Computed values

When BaMg2Bi2 in P-3m1 is calculated with PBE, the average electron effective mass is 0.04 m₀.
When rhombohedral ordered YSc0.5In0.5N2 in R3m is calculated with PBEsol, the average electron effective mass is 0.36 m₀.